First-principles data

the reactant complex of the gas-phase reaction MoO2Br2 + HOSiH2OSiH2OH → MoO2(OSiH2OSiH2OH)Br + HBr, singlet; path: proton relay through the neighboring OH; second reactant: a molecular model of a pair of neighbouring silanols; surface modeled: silica; r2SCAN-D4//ωB97X-D3(BJ) (remark: not checked against measurements); relative enthalpy ΔH at 298 K (isolated reactants taken as zero): -57.4 kJ mol⁻¹
a-Ga<sub>2</sub>O<sub>3</sub>:H_i, realization no. 5 of the 180-atom cell, electron chemical potential at the CBM, atomic reference ½H<sub>2</sub>; HISS (remark: a learned potential made the glass; not checked against measurements; includes a lasting rearrangement of the glass); lowest formation energy over all sites for a hydroxyl next to two trapped electrons at charge -1: -1.00 eV
one Zr atom on free-standing monolayer h-BN with a single N vacancy; r2SCAN+rVV10 (remark: this method missed its lab check; a lower state that displaces an atom of the sheet isn't counted); E<sub>sheet</sub> + E<sub>free</sub> atom − E<sub>sheet</sub>+atom at the most stable site: 3.60 eV; most favorable site energy measured from bulk zirconium: 2.36 eV; energy of the lowest-energy site referenced to the adatom on the pristine sheet: -2.59 eV
an isolated pair of neutral Ca and W atoms, lowest electronic state found, spin-unrestricted; scalar-relativistic r2SCAN; number of excess majority-spin electrons at a distance of 0.3 Å: 0.00; number of excess majority-spin electrons at a distance of 0.35 Å: 0.00; number of excess majority-spin electrons at a distance of 0.4 Å: 0.00; number of excess majority-spin electrons at a distance of 0.45 Å: 0.00; number of excess majority-spin electrons at a distance of 0.5 Å: 0.00; number of excess majority-spin electrons at a distance of 0.6 Å: 0.00
NiB (Cmcm), (010) top surface, current along [100], single crystal with fully diffuse surfaces; r2SCAN + a Boltzmann size-effect model (remark: not checked against measurements; its bulk resistivity comes from a calculation that missed its lab check); thin-film resistivity at 295 K and 5 nm thickness: 21.9 μΩ·cm; thin-film resistivity at 295 K and 10 nm thickness: 17.3 μΩ·cm; thin-film resistivity at 295 K and 20 nm thickness: 14.5 μΩ·cm
gas-phase dissociative ionization e⁻ + ZrCpCl → ZrCl + Cp⁺ + 2 e⁻; B2GP-PLYP-D3(BJ)//ωB97X-D3(BJ) (remark: not checked against measurements; a ground state's spin is unsure); thermochemical onset at 0 K: 13.40 eV
bare Ru(0001), reaction RuO4 → RuO3* + O* at a full inhibitor layer of 1,3-dimethylimidazol-2-ylidene (bound by IMe → C5H7N2* + ½ H2; 3.8 per nm²), less one molecule per cell,, 1.57 nm² cell; r2SCAN+rVV10 (remark: not checked against measurements; a structure isn't fully relaxed; other bonds change too); reaction energy to the adsorbed products, relative to the separated reactants: -5.74 eV
HfZrO4 (Pc), Al on Hf's site next to a vacancy of O, an ordered alloy, in its lowest form at each charge; r²SCAN (remark: not checked against measurements); minimum principal component of the elastic dipole tensor, charge state -1, Fermi level at the valence band maximum (positive for expansion): -13.6 eV; middle eigenvalue of the elastic dipole tensor, charge state -1, E<sub>F</sub> at the valence band maximum (positive for lattice expansion): -10.0 eV; largest principal value of the elastic dipole tensor in charge state -1 with the Fermi level at the VBM (positive for lattice expansion): 0.1 eV
zircon-type hafnium silicate, V<sub>O</sub>-V<sub>O</sub>, charge +1, spin 1/2, about C2v symmetry, nucleus: Si with 4 O at 1.62 to 1.65 Å, 5.43 Å from the atom with the most spin, mean of 2 alike; DD-PBE0 on HSE06 geometries; net unpaired spin inside the atomic Voronoi polyhedron: 0.003 electrons
lone antimony adatom on suspended monolayer 1H-WS<sub>2</sub> with a tungsten monovacancy; rev-vdW-DF2 on r2SCAN+rVV10 geometries (remark: not checked against measurements; assumes that the spin changes freely; leaving the opening costs more); E<sub>b</sub> for penetration through the sheet, from the most stable site: 2.28 eV
cubic ruthenium aluminide (Pm-3m, #221), Al-terminated (100) surface, unreconstructed surface; LDA on rescaled PBEsol geometries (remark: not checked against measurements); E<sub>vac</sub> − E<sub>F</sub>: 3.3 eV
layered hexagonal (held flat) Ga0.75Sc0.25N with Y on 8.33% of the cation sites, stress-free, one quasi-random Ga32Sc12Y4N48 cell; LDA (remark: not checked against measurements); a-axis lattice parameter: 3.447 angstrom; c lattice parameter: 4.547 angstrom
gaseous Bi(SiH3), name: (silyl)bismuth; ωB97X-D3(BJ); Hirshfeld partial charge on bismuth: 0.07 e; Hirshfeld (stockholder) charge q on the silyl ligand: -0.07 e; Hirshfeld spin population ρ<sub>spin</sub>(Bi): 1.85; integrated Hirshfeld spin density on the silyl group: 0.15
amorphous oxide with a metal composition of In:Ga:Zn = 2:1:2, Zn atom (bonded to 4 O; 3.73 Å from the defect) at interstitial H (charge -1; as a hydroxyl; nearest metals Zn at 2.5 Å, In at 2.7 Å, Ga at 2.7 Å, Ga at 2.9 Å and Ga at 3.0 Å); r²SCAN (remark: such values missed their lab check; a learned potential made the glass; it may ionize in a larger cell; metals trap two of the electrons, and in HSE06 such forms are almost never as stable as charge +1; includes a lasting rearrangement of the glass; the sign means little, as η is near 1); ⁶⁷Zn NMR quadrupolar coupling parameter C_Q: 18.4 MHz; EFG asymmetry parameter η: 0.98
unpassivated, adsorbate-free Ge(001) surface, 2×1, reaction SiHCl3(g) → SiHCl2* + Cl* (dissociative adsorption; the two halves go to the two atoms of one dimer) at whichever two nearby dimer atoms give the lowest path (bare Ge and bare Ge), 2.56 nm² surface cell; r2SCAN+rVV10; difference in zero-point energy between the transition state and the adsorbed state: -0.02 eV; zero-point vibrational contribution to the energy of the activated complex, relative to the separated reactants: -0.01 eV; zero-point vibrational energy (ZPVE) correction to the adsorption energy of the reactant before it reacts: 0.01 eV; zero-point correction to ΔE<sub>rxn</sub>, from the separated reactants to the product: 0.01 eV
gas-phase reaction TeH(tBu) → Te + isobutane; PBE0-D3(BJ) (remark: not checked against measurements; the products need a change of spin); ΔH‡ (298 K), one step: 156.1 kJ mol⁻¹; S<sub>TS</sub> − S<sub>reactants</sub> at 298 K and 1 bar, single step: 0 J/(mol K)